Task: estimate the DFT-HSE06 result for a niobium–fluorine defect pair (Nb_{Zr}–F_{i}) in baddeleyite (zirconium(IV) oxide) (charge +1, spin 1/2, about C1 symmetry, nucleus: Zr with 7 O at 2.07 to 2.29 Å and 1 F at 2.25 Å, 2.22 Å from the atom with the most spin) (remark: a lower, rearranged state exists).
Answer: quadrupolar coupling constant of ⁹¹Zr 25.6 MHz, asymmetry of the EFG tensor 0.39, integrated spin magnetization in the atom's Voronoi volume -0.003 electrons, s-orbital spin population in the atom's PAW sphere -0.001 electrons and d contribution to the site's PAW-sphere spin magnetisation -0.003 electrons